| crystal | symmetry | theory | density [g/cm³] | energy above competing phases [meV/atom] | cohesive energy [eV/atom] |
|---|---|---|---|---|---|
| Be₁₃C₅N₂ | No. 119 | DFT (PBE) | 2.50 | 48 | 5.31 |